Simulation summary

1. GeSbSm2 (Cmcm): r²SCAN V/N 28 Å³/atom
2. CaCdHfO6Pb (R3): r²SCAN calculated density 7.63 g/cm³, E_compound − E_competing phases 42 meV per atom, cohesive energy (E_coh) 5.28 eV per atom
3. TiCoP (Pnma): r²SCAN bulk modulus B 226 GPa
4. Ca3N2 (C2/m): r²SCAN calculated density 2.60 g/cm³, E_compound − E_competing phases 72 meV per atom, cohesive energy (E_coh) 4.05 eV per atom [experiment: Ca3N2 (cubic, Ia-3): density 2.63 g/cm³ (X-ray)]
5. BaLaPd2 (Pmmn): r²SCAN formation enthalpy -0.7 eV per atom
6. rhenium nitride ReN2 (P2_1/c): r²SCAN V/N 10 Å³/atom
7. Ge5N10O6Re4Zn3 (111) surface (Cm): r²SCAN (remark: may be polar) γ_surf 1.8 J/m^2
8. lithium platinum molybdenum oxide Li12PtMo5O24 (P1), (1-10)-oriented surface: r²SCAN (remark: may be polar) γ_surf 0.4 J/m^2
9. MgZnTe2 (Pna21), Sb on Te's site: r2SCAN, against HSE06's band edges EA − EV for Sb 0.91 eV, depth of the defect's deepest level from the nearer band edge 0.91 eV
10. CGe7In8O28 (010) surface (P1): r²SCAN γ_surf 0.9 J/m^2
11. beryllium scandium aluminum oxide Be2Sc2Al4O11 (C2/c): r²SCAN computed bandgap energy 5.5 eV
12. MgBeSi2N4 (Pc): r²SCAN net spin moment 0.0 μ_B/atom